TASK run on N vacancy plus F close to the interface between SiO2 and a polar face of GaN, 5.9 Å inside GaN from interface 2, SiO2/GaN on the (000-1) N face (remark: one site in one model; the same calculation in HSE06 missed its lab check) finished: +2/0 trap level above the GaN valence band edge = 2.40 eV
PBEsol on HSE06 geometries run on alpha-aluminium oxide [No. 167], La–Zn defect pair (La_Al–Zn_Al), charge 0, spin 1/2, about C1 symmetry, nucleus: Al with 6 O at 1.85 to 1.96 Å, 1.9 Å from the atom with the most spin finished: quadrupole coupling constant CQ(²⁷Al) = 2.60 MHz, Voronoi spin population of the atom = 0.002 electrons
HSE06-D3//r²SCAN+rVV10 run on N2O on Cl-terminated Si0.5Ge0.5(100)-(2×1), with one Cl per dimer atom, coverage 0.82 per nm², reacted: split into N2 (unbound) and O (on Si), 1 N-O bond opened (remark: not checked against measurements; one random arrangement of the alloy; other products may be lower) finished: reactive adsorption energy relative to the gas-phase molecule (negative = exothermic) = -4.19 eV
HISS run on Si2N2O [Cmc21], P on Si's site, net spin 1 μB at charge 0 and 0 μB at charge -1 (remark: one charge is never the lowest (negative U); it has rearranged away from the named sites; one vibration describes it poorly; from an extrapolated curve; such barriers missed their lab check, and real ones can be far lower) finished: classical hole capture barrier at charge -1 from the configuration coordinate diagram = 1.06 eV
HSE06 hybrid DFT run on monoclinic Hf0.5Zr0.5O2, space group P21/c, with La on 9.38% and P on 9.38% of cation sites, zero stress, one Hf13Zr13La3P3O64 special quasirandom structure (SQS) finished: orientationally averaged static dielectric constant, clamped cell = 22.5, smallest eigenvalue of the static εr tensor at zero strain change = 18.3, ε2^S (static, ε1^S ≤ ε2^S ≤ ε3^S, principal values) = 21.7, highest principal static relative permittivity at constant strain = 27.4
transition-state theory on ωB97M-V//r²SCAN+rVV10 run on MgF2 surface with (110) orientation, ligand transfer F* + HCOOH → HCOO* + HF, which hands HCOO to a top Mg atom (originally bonded to 5 F), surface unit cell of 1.58 nm² (remark: r2SCAN+rVV10 missed its lab check on barriers; a lower path may exist) finished: log10 of the gas-surface reaction rate per open site in s⁻¹ at 1 Torr and 350 °C, gas phase as the initial state = 3.0, lg(k/s⁻¹) at 150 °C, reactant already adsorbed = -1.1, lg(k/s⁻¹) at 250 °C, reactant already adsorbed = 1.5, lg(k/s⁻¹) at 350 °C, reactant already adsorbed = 3.3
r²SCAN with semicore states run on amorphous indium-gallium oxide (3:1 In:Ga), O atom (bonded to 3 In and 1 Ga at 1.86 to 2.40 Å), quenched sample no. 7, free of defects (remark: such values missed their lab check; a learned potential made the glass) finished: nuclear quadrupole coupling constant C_Q of ¹⁷O = -2.97 MHz
RPBE//rev-vdW-DF2 run on BHN(C(CH3)(NCH3))(CH3)(ads) on Ru(10-11) (remark: the same calculation in rev-vdW-DF2 missed its lab check; some starts fell apart, so it may be short-lived) finished: formation energy referenced to gas-phase BH3, NH3, CH4 and H2 = 2.57 eV
HSE06 hybrid DFT run on gallium mononitride, As–Mn defect pair (As_N–Mn_Ga), ground-state configuration in each charge state (remark: not checked against measurements) finished: (+/0) charge transition level above the VBM = 1.14 eV, dε(+1/0)/dP, referenced to the VBM = 10 meV/GPa, shift per unit pressure of the (+1/0) trap depth measured from the conduction band edge, EC − ET = 28 meV/GPa
rev-vdW-DF2 run on dimerized Ge(100)-(2×1) slab with one Ge–SH and one Ge–H bond per dimer (all Ge–SH on the same side of the row), band of the Ge-H stretch of GeH bonded to three Ge (4 modes per cell) at the reacting site after the step S-H* + HfCl4 → S-HfCl3* + HCl, 1.3 nm² supercell (remark: the product may have lower forms) finished: mean internuclear distance r of the bonds taking part in the stretch = 1.548 Å
HSE06 hybrid DFT run on an adatom of Ti on free-standing monolayer WSe2 (2H) under 4% biaxial tension (remark: a charge is only barely stable; such values missed their lab check) finished: (2+/+) charge transition level above the VBM = 0.13 eV, (2+/+) charge transition level below the CBM = 1.35 eV, defect level ε(+2/+1) with respect to the vacuum level = -5.46 eV
ωB97M-V//r²SCAN+rVV10 run on β-PbF2 (111) surface, reaction Pb(NH3)* + 2 F* → Pb vacancy + PbF2(NH3)(g) at a top Pb atom (originally bonded to 7 F), surface unit cell of 1.35 nm² (remark: not checked against measurements; the vacancy's form may be peculiar to r2SCAN+rVV10) finished: desorption energy of the etching product = 2.50 eV